Task: estimate the RPBE//r2SCAN+rVV10 result for the removal of one surface atom as WO2Br2(g) on initially clean m-WO3(001) after O → 2 Br exchange at 3.7 O sites per nm² (1.08 nm² cell) (remark: not checked against measurements; an upper bound).
Answer: energy of removal at the most favourable site found, using surface ligands where any are needed 0.56 eV

Q: What does LAK on r2SCAN geometries give for a Zn atom (bonded to 4 O; 3.74 Å from the defect) (the higher in coupling of 2 such) at interstitial H (charge -1; as a hydroxyl; nearest metals Zn at 2.5 Å, Zn at 2.6 Å, Ga at 2.7 Å, In at 2.7 Å and In at 2.8 Å) in amorphous In-Ga-Zn oxide (In:Ga:Zn = 5:1:6) (remark: such values missed their lab check; a learned potential made the glass; it may ionize in a larger cell; metals trap two of the electrons, and in HSE06 such forms are almost never as stable as charge +1; includes a lasting rearrangement of the glass)?
A: The ⁶⁷Zn NQCC (C_Q) is 28.5 MHz.